DFT results

antipolar Hf0.5Zr0.5O2 (orthorhombic, Pbca, No. 61) with cation-site occupancies of 12.5% Gd and 6.25% Si and a compensating O-site vacancy fraction of 3.12%, no applied stress, one SQS realization with cell contents Hf13Zr13Gd4Si2O62 by r²SCAN (remark: not checked against measurements; a more distorted form of the stress-free polar phase is lower) → energy above the polar orthorhombic phase (Pca2_1) 13.5 meV per formula unit
pair of neutral I and Hg atoms in vacuum, lowest electronic state found, positive when Hg carries the partial positive charge by scalar-relativistic r²SCAN → dipole moment with the atoms 0.4 Å apart -2.72 D, dipole moment with the atoms 0.45 Å apart -0.25 D, dipole moment with the atoms 0.5 Å apart -0.38 D, dipole moment with the atoms 0.6 Å apart -1.78 D, dipole moment with the atoms 0.7 Å apart -1.46 D, dipole moment with the atoms 0.8 Å apart 0.35 D
gaseous TiCpH, name: (cyclopentadienyl)hydridotitanium by ωB97X-D3(BJ) → shortest central atom–ligand distance d(Ti–C) 2.323 Å, longest center-to-ligand Ti–C distance 2.397 Å, distance between the central Ti atom and a coordinating H atom 1.830 Å, Cnt–Ti–H angle (Cnt = cyclopentadienyl centroid) 174 °
InGaZnO4 [P2/m], Cr_Ga center, Ga and Zn ordered in rows, charge +1, spin 1, about Cs symmetry, nucleus: In with 6 O at 2.14 to 2.23 Å, 3.61 Å from the atom with the most spin, mean of 2 alike by HSE06 (remark: the sign means little, as η is near 1) → quadrupolar coupling constant CQ of ¹¹⁵In 151 MHz, η 0.97
zinc-blende GeSi, Ce substitutional on Ge by r²SCAN with HSE06 band edges (remark: less sure for a partly filled d or f shell; a charge may not be stable; not converged with the cell's size; not checked against measurements) → (+/0) CTL above the VBM 0.40 eV, donor ionization energy (+/0) 0.69 eV, acceptor ionization energy (0/-) 0.44 eV, (0/-) CTL below the CBM 0.65 eV
wurtzite GaN containing 33.3 at.% indium relative to total cations, (0001) film, +2% biaxial strain, one Ga32In16N48 SQS, single-domain by r²SCAN+rVV10 (remark: not checked against measurements) → piezoelectric stress constant e33 1.27 C m⁻², piezoelectric stress constant e31 -0.33 C m⁻², piezoelectric stress constant e15 -0.26 C m⁻², effective e31 of a clamped film -0.74 C m⁻²
wurtzite-type Al0.75Sc0.25N substituted with beryllium on 18.8% of the cation sites and compensating nitrogen vacancies on 6.25% of the nitrogen sites, no applied stress, one SQS realization with cell contents Al27Sc12Be9N45 by r²SCAN → stiffened longitudinal acoustic velocity along c 8.59 km/s
amorphous indium zinc oxide with an atomic In:Zn ratio of 1:2, O atom (bonded to 1 In and 3 Zn; 3.81 Å from the defect) at interstitial H (charge +1; as a hydroxyl; nearest metals Zn at 2.5 Å, Zn at 2.6 Å, In at 2.6 Å, In at 2.6 Å and Zn at 2.8 Å) by r²SCAN (remark: such values missed their lab check; a learned potential made the glass) → ¹⁷O quadrupolar coupling constant C_Q -1.92 MHz, quadrupole asymmetry parameter η 0.37
pair of neutral Mg and Lu atoms in vacuum, spin-polarized (unrestricted), lowest state found by scalar-relativistic r²SCAN → net number of unpaired spins at a separation of 2.4 Å 3, net number of unpaired spins at a separation of 3 Å 1
α-Al2O3 [R-3c], Zn on Al's site, charge -1, no free-carrier scattering, 1e20 defects/cm³, averaged over directions by PBEsol (partly with r²SCAN force constants) + T-matrix and Boltzmann transport (remark: the same calculation in r2SCAN missed its lab check on dopants that give free carriers; the defect's scattering is probably a little low) → phonon thermal conductivity degradation (T = 300 K) 20 %, additional thermal resistivity at 300 K 6.7 m K/kW
beta-Si3N4, Li_i center, 1×10²⁰ cm⁻³ of defects in the +1 charge state, neglecting phonon-carrier scattering by PBEsol (partly with r²SCAN force constants) + T-matrix and Boltzmann transport (remark: the same calculation in r2SCAN missed its lab check on dopants that give free carriers; the defect's scattering is probably a little low; this method makes the pure crystal's conductivity far too high; rough, as an atom is too loosely held to be harmonic) → κ_lat perpendicular to c at 300 K 97.6 W/m-K, lattice contribution to the thermal conductivity in the c direction at 300 K 226 W/m-K
ordered Hf0.5Zr0.5O2 [Pc], V_O-V_Zr complex, polar orthorhombic phase, Hf and Zr in alternate (001) planes, charge -1, spin 1/2, on the O site with 1 Hf and 2 Zr at a mean 2.11 Å, about C1 symmetry, nucleus: Zr with 7 O at 2.07 to 2.27 Å, 3.79 Å from the atom with the most spin by r²SCAN on HSE06 geometries (remark: this charge is never the stable one; the isotropic part lacks core polarization; in a test radical the isotropic part was over 25% off the all-electron value) → Zr-91 spin-dipolar hyperfine constant A_dip (A∥ = A_iso + 2A_dip) -1.35 MHz